Q: What does LAK on r2SCAN geometries give for a Ga atom (bonded to 4 O; 2.98 Å from the defect) at interstitial H (charge -1; as a hydroxyl; nearest metals Zn at 2.3 Å, Zn at 2.6 Å, Zn at 2.6 Å, In at 2.7 Å and Ga at 3.0 Å) in amorphous In-Ga-Zn-O (In:Ga:Zn = 5:1:3) (remark: such values missed their lab check; a learned potential made the glass; it may ionize in a larger cell; metals trap two of the electrons, and in HSE06 such forms are almost never as stable as charge +1)?
A: The C_Q (e²qQ/h) of ⁷¹Ga is -20.2 MHz.

Task: estimate the r2SCAN result for a Ga atom (bonded to 4 O; 3.51 Å from the defect) at interstitial H (charge -1; as H on metal; nearest metals Zn at 1.7 Å, In at 1.8 Å, Ga at 3.0 Å, Zn at 3.0 Å and Ga at 3.5 Å) in a-InGaZnO4 model prepared by cooling at 270 K/ps (remark: such values missed their lab check; a learned potential made the glass; usually not the lowest form at this charge).
Answer: C_Q (e²qQ/h) of ⁷¹Ga -22.2 MHz and asymmetry parameter η of the electric field gradient tensor 0.57

Task: estimate the HSE06 on r2SCAN geometries result for a Ga atom (bonded to 4 O; 3.38 Å from the defect) at an O vacancy holding one H (charge +1; as H on metal; the missing O was bonded to 1 In and 2 Ga; nearest metals Zn at 2.0 Å, In at 2.3 Å, Ga at 2.7 Å, Ga at 3.1 Å and Ga at 3.4 Å) in amorphous In-Ga-Zn oxide (In:Ga:Zn = 1:4:1) (remark: such values missed their lab check; a learned potential made the glass; includes a lasting rearrangement of the glass).
Answer: C_Q (e²qQ/h) of ⁷¹Ga -10.7 MHz

Task: estimate the r2SCAN result for a Ga atom (bonded to 5 O; 3.36 Å from the defect) at an O vacancy holding one H (charge -1; as H on metal; the missing O was bonded to 3 In and 1 Zn; nearest metals In at 2.2 Å, In at 2.2 Å, Zn at 2.3 Å, In at 2.3 Å and Ga at 3.2 Å) in amorphous In-Ga-Zn-O (In:Ga:Zn = 4:2:3) (remark: such values missed their lab check; a learned potential made the glass; it may ionize in a larger cell; metals trap two of the electrons, and in HSE06 such forms are almost never as stable as charge +1).
Answer: C_Q (e²qQ/h) of ⁷¹Ga 11.3 MHz and asymmetry parameter η of the electric field gradient tensor 0.36

Task: estimate the r2SCAN result for a Ga atom (bonded to 4 O; 3.20 Å from the defect) at interstitial H (charge -1; as H on metal; nearest metals In at 1.7 Å, Zn at 2.8 Å, In at 3.1 Å, Ga at 3.2 Å and Ga at 3.2 Å) in amorphous In-Ga-Zn-O (In:Ga:Zn = 3:2:1) (remark: such values missed their lab check; a learned potential made the glass; usually not the lowest form at this charge).
Answer: C_Q (e²qQ/h) of ⁷¹Ga 16.0 MHz and asymmetry parameter η of the electric field gradient tensor 0.61

Task: estimate the r2SCAN with semicore states result for a Ga atom (bonded to 4 O at 1.82 to 1.88 Å) (the higher in coupling of 2 such) in amorphous In-Ga-Zn-O (In:Ga:Zn = 3:1:2) (defect-free, quenched sample 2) (remark: such values missed their lab check; a learned potential made the glass).
Answer: C_Q (e²qQ/h) of ⁷¹Ga 13.9 MHz

Task: estimate the r2SCAN result for a Ga atom (bonded to 6 O at 1.86 to 2.15 Å) in amorphous In-Ga oxide (In:Ga = 1:1) (defect-free, quenched sample 3) (remark: such values missed their lab check; a learned potential made the glass).
Answer: C_Q (e²qQ/h) of ⁷¹Ga -23.6 MHz and asymmetry parameter η of the electric field gradient tensor 0.12

Q: What does r2SCAN with semicore states give for a Ga atom (bonded to 5 O at 1.84 to 2.06 Å) in amorphous In-Ga-Zn-O (In:Ga:Zn = 1:2:1) (defect-free, quenched sample 2) (remark: such values missed their lab check; a learned potential made the glass; the sign means little, as η is near 1)?
A: The C_Q (e²qQ/h) of ⁷¹Ga is -14.0 MHz.